PbC$_{2}$O$_{4}$ (P$\bar{1}$, #2), -0.5% (001) biaxial strain / rev-vdW-DF2 / E$_{strain}$ 0.196 meV atom⁻¹ / ⟨σ$_{∥}$⟩ (tension positive) -0.268 GPa
CoNi$_{2}$Si$_{6}$ (P$\bar{3}$m1, #164), uniaxial [0001] strain of -1.2% / GFN1-xTB (tight binding) / E$_{strain}$ 0.879 meV atom⁻¹ / uniaxial normal stress (compression negative) -1.552 GPa
InGaSb2 (P3m1), -3% biaxial strain in the (0001) plane / GGA-PBE / E$_{strain}$ 17.82 meV atom⁻¹ / ⟨σ$_{∥}$⟩ (tension positive) -2.978 GPa
Al3NO3 (R-3m), +1% uniaxial strain along [0001] / GGA-PBE / E$_{strain}$ 1.269 meV atom⁻¹ / uniaxial normal stress (compression negative) 4.367 GPa
Ti$_{2}$GeO$_{6}$ (C222, #21), uniaxial [100] strain of +2.4% / rigid-ion Morse (force field) / E$_{strain}$ 2.225 meV atom⁻¹ / uniaxial normal stress (compression negative) 1.631 GPa
Na2La2Ti3O10 (I4/mmm), +1.5% biaxial strain in the (001) plane / GGA-PBEsol / E$_{strain}$ 4.216 meV atom⁻¹ / ⟨σ$_{∥}$⟩ (tension positive) 3.815 GPa
Cu3Au-type HfRh$_{3}$, -2.4% (001) biaxial strain / SevenNet-l3i5 (machine-learned potential) / E$_{strain}$ 13.97 meV atom⁻¹ / ⟨σ$_{∥}$⟩ (tension positive) -6.345 GPa
AuCu$_{5}$I$_{6}$ (P3m1, #156), -2% (11$\bar{2}$0) biaxial strain / MACE-MPA-0 (machine-learned potential) / E$_{strain}$ 3.898 meV atom⁻¹ / ⟨σ$_{∥}$⟩ (tension positive) -1.073 GPa